Computed values

formula	space group	case	method	field gradient Vzz at La [10²¹ V/m²]	asymmetry η of the gradient at La	quadrupole coupling of ¹³⁹La [MHz]	frequency of ¹³⁹La's highest NQR line [MHz]
La4NiMn3O12	R-3	element: La	r²SCAN+rVV10	8.12	0.00	40.47	8.67